DFT results

Formula  System  Method  Remark  Result
an isolated pair of neutral Na and Mg atoms  lowest electronic state found, relative to the separate atoms  scalar-relativistic LDA  not checked against measurements  interaction potential at an internuclear distance of 1.4 Å 8.248 eV; interaction potential at an internuclear distance of 1.5 Å 6.341 eV; interaction potential at an internuclear distance of 1.6 Å 4.947 eV; interaction potential at an internuclear distance of 1.8 Å 3.033 eV; interaction potential at an internuclear distance of 2 Å 1.774 eV; interaction potential at an internuclear distance of 2.2 Å 0.926 eV
pair of neutral F and Ca atoms in vacuum  lowest electronic state found, relative to the separate atoms  scalar-relativistic CCSD(T)  not checked against measurements  interaction potential at an internuclear distance of 0.9 Å 50.57 eV; interaction potential at an internuclear distance of 1 Å 31.42 eV; interaction potential at an internuclear distance of 1.1 Å 19.43 eV; interaction potential at an internuclear distance of 1.2 Å 11.16 eV; interaction potential at an internuclear distance of 1.3 Å 5.234 eV; interaction potential at an internuclear distance of 1.4 Å 1.077 eV
pair of neutral Ar and Ge atoms in vacuum  lowest electronic state found, relative to the separate atoms  scalar-relativistic CCSD(T)  not checked against measurements  interaction potential at an internuclear distance of 1.5 Å 13.90 eV; interaction potential at an internuclear distance of 1.6 Å 9.431 eV; interaction potential at an internuclear distance of 1.8 Å 4.413 eV; interaction potential at an internuclear distance of 2 Å 2.081 eV; interaction potential at an internuclear distance of 2.2 Å 0.962 eV; interaction potential at an internuclear distance of 2.4 Å 0.417 eV
pair of neutral S and Cd atoms in vacuum  lowest electronic state found, relative to the separate atoms  scalar-relativistic CCSD(T)  not checked against measurements  interaction potential at an internuclear distance of 2 Å -0.327 eV; interaction potential at an internuclear distance of 2.2 Å -0.900 eV